Calculations on (cyclopentadienyl)tris(dimethylamido)hafnium adsorbed on a full inhibitor layer of butanoic acid (bound by nPrCOOH + OH* → C4H7O2* + H2O; 3.4 per nm²), less one molecule per cell, on amorphous SiO2 film surface with an areal OH density of 4.1/nm² (simulation cell cross-section 1.45 nm²) with optB88-vdW//r2SCAN+rVV10 (remark: not checked against measurements; one patch of a glass that a learned potential made; the slab has a lower form) yield a molecular adsorption energy (negative if bound) of -1.55 eV.